zirconium nitride fluoride (space group P21/m) by r²SCAN+rVV10 => density 5.44 g/cm³, cohesive energy 6.75 eV/atom
Bi2ClF5 (space group Immm) by r²SCAN => density 7.14 g/cm³, energy above competing phases 18 meV/atom
AgPo2I (space group P21/c) by r²SCAN+rVV10 => density 7.73 g/cm³, energy above competing phases 23 meV/atom, cohesive energy 2.50 eV/atom
Nb2V2N5 (space group C2/m) by r²SCAN => density 6.31 g/cm³, energy above competing phases 75 meV/atom, cohesive energy 6.29 eV/atom, states at Fermi level 0.24 per eV per atom